PBEsol run on Y4GeO8 (C2/m) finished: formation enthalpy = -3.11 eV per atom
OFR2 run on CdZn3S2Se2 (Amm2) finished: mean atomic volume = 22.1 Å³/atom
PBEsol run on KFeO6Cl (P312) finished: Voigt–Reuss–Hill shear modulus = 34.52 GPa, Young's modulus (Voigt–Reuss–Hill average) = 88.68 GPa, elastic tensor component C11 = 212.2 GPa, elastic tensor component C12 = 87.50 GPa, elastic tensor component C13 = 19.25 GPa, elastic tensor component C33 = 67.71 GPa
LDA run on VWS2Te2 (P-6m2) finished: D(E) averaged from about 0.2 eV below to about 0.2 eV above EF = 0.830 states/eV per atom, spin polarization ratio near the Fermi energy = -18.78 %, maximum spin magnetic moment on a single atom = 0.357 μ_B
PET-OMat-S (machine-learned potential) run on In5P4Sb (I-4) finished: min. optical phonon freq. at Γ (imag. as negative) = 60.67 cm^-1, average κL at 300 K = 16.66 W m-1 K-1, basal-plane (⊥ c) lattice thermal conductivity at T = 300 K = 17.05 W m-1 K-1, lattice thermal conductivity in the c direction at 300 K = 15.88 W m-1 K-1, orientation-averaged phonon thermal conductivity at 300 K for isotopically pure material = 16.75 W m-1 K-1
HSE06 run on Ti8CN (Fm-3m) (remark: without LO-TO splitting) finished: maximum zone-center phonon frequency (no LO-TO splitting) = 614 cm^-1
r²SCAN-L run on copper niobium antimonide (CuNb2Sb3) (P-4m2) finished: D(E) averaged from about 0.2 eV below to about 0.2 eV above EF = 0.589 states/eV per atom
HSE06 run on WAgGa2 intermetallic (P4/mmm) (remark: without LO-TO splitting) finished: maximum zone-center phonon frequency (no LO-TO splitting) = 216 cm^-1
HSE06 run on TaMoCo2 intermetallic (Pmmm) finished: theoretical band gap Eg = 0.00 eV
PET-MAD-S 1.6+D3(BJ) (machine-learned potential) run on Zn6Te5S (Cm), biaxially strained by +2% in the (001) plane, cell otherwise fixed finished: energy relative to the unstrained structure = 6.895 meV per atom, ⟨σ∥⟩ (tension positive) = 2.008 GPa
DD-PBE0 run on SiSeO (I2_12_12_1) finished: theoretical band gap Eg = 4.34 eV
B3PW91 run on Ti2SiGeO8 (I-4m2) finished: theoretical band gap Eg = 4.61 eV
DD-RSH-CAM run on cadmium tin fluoride (CdSnF6) (P312), in the MgSnF6 lattice finished: theoretical band gap Eg = 10.00 eV
PBEsol run on TiNiCuAl (F-43m), -0.5% biaxial strain in the (001) plane (remark: without LO-TO splitting) finished: maximum zone-center phonon frequency (no LO-TO splitting) = 317 cm^-1
LDA run on strontium calcium arsenide (SrCa2As2) (P-3m1) finished: Debye temperature from elastic wave velocities = 269.5 K
rev-vdW-DF2 run on K4IBrCl2F4 (Amm2), biaxial ε∥ = -3%, (001) plane finished: energy relative to the unstrained structure = 6.756 meV per atom, ⟨σ∥⟩ (tension positive) = -1.392 GPa
PBEsol run on ordered Ga0.625In0.375As (P3m1) finished: mean atomic volume = 24.7 Å³/atom
PBEsol run on CaPtGaAl2 intermetallic (I4mm) (remark: without LO-TO splitting) finished: maximum zone-center phonon frequency (no LO-TO splitting) = 321 cm^-1
PET-MAD-S 1.6 (machine-learned potential) run on Pb3Si5 (Pmm2) finished: formation enthalpy = 0.32 eV per atom
PBEsol run on ZnInAsS (R3m) finished: min. optical phonon freq. at Γ (imag. as negative) = 49.34 cm^-1
DD-RSH-CAM+SOC run on Mg2Cd2HgTe5 (R3m), at 3 GPa finished: theoretical band gap Eg = 1.55 eV
GFN1-xTB (tight binding) run on In5NP3As (Imm2) finished: Debye temperature from elastic wave velocities = 233.6 K
MACE-MPA-0 (machine-learned potential) run on manganese aluminum silicide (Mn2AlSi2) (P-3m1) (remark: not the ground state) finished: formation enthalpy = -0.27 eV per atom
SevenNet-l3i5 (machine-learned potential) run on Na2MoO2S2 (C2/c) (remark: doubtful: it relaxed to a cell whose proportions differ from the given one's by over 8%; without LO-TO splitting) finished: maximum zone-center phonon frequency (no LO-TO splitting) = 898 cm^-1